First-principles data

Task: estimate the PBE+D3(BJ) result for Nb1 S1 Se1 [P-6m2] (+3% uniaxial strain along [0001]).
Answer: mean lateral strain ε_lat -0.140 %

Task: estimate the DFT-PBE result for Ga1 In2 N3 [P3m1].
Answer: V/N 14.6 Å3/atom

Task: estimate the DFT-PBEsol result for Al1 Cu2 In1 Te4 [I-4] (-2.4% uniaxial strain along [110]).
Answer: hole effective mass mh* harmonically averaged over directions 0.139 m₀, strain-induced change in total energy 3.417 meV per atom and σ_uniaxial (tensile > 0) -1.586 GPa

Task: estimate the optB88-vdW result for ordered AlSe0.625S0.375 [Pm] (remark: doubtful).
Answer: conduction-band effective mass 0.49 m₀

Task: estimate the DFT (LDA) result for Al6SbAs5 [P3m1].
Answer: conduction-band effective mass 0.32 m₀

Q: What does DFT (LDA) give for Ag1 Pb1 Sn1 [Fmmm]?
A: The V/N is 23.7 Å3/atom.

Q: What does DFT-PBE give for ordered Cu3P0.5As0.5 [P4/mmm] (remark: without LO-TO splitting)?
A: The ω_max(Γ) is 244 cm^-1.

Q: What does DFT-r2SCAN give for Al3 Cu2 Rh1 [Fmm2]?
A: The a-axis length is 4.681 angstrom, the unit cell dimension b is 9.297 angstrom, the unit-cell parameter c is 7.599 angstrom, the calculated density is 6.245 g cm⁻³, the ⟨dNN⟩ is 2.466 angstrom and the minimum distance from Cu to its nearest neighbors is 2.341 angstrom.